Computed values

optB88-vdW//rev-vdW-DF2 run on HCOOH* → HCO* + OH* on Mo(110) precovered with 5.3 Cl atoms/nm², supercell area of 1.12 nm² (remark: the same calculation in rev-vdW-DF2 missed its lab check on clean surfaces' barriers; the layer rearranges into a higher form than its reference, and a lower one may exist; any barrier to entering the layer is left out) finished: energy of the transition state relative to the gas-phase reactant = -0.79 eV
r2SCAN+rVV10 run on EtNH2 adsorbed on hydroxylated monoclinic HfO2(-111), with 2.3 terminal OH and 2.3 bridging OH per nm², molecular adsorbate, areal density 0.76 nm⁻² finished: shortest bond from adsorbate N to surface Hf = 2.35 Å, shortest hydrogen bond (N-H···O, from the adsorbate's H to the acceptor) = 1.90 Å, largest change in N-H bond length on adsorption = 0.016 Å, largest change in C-N bond length on adsorption = 0.011 Å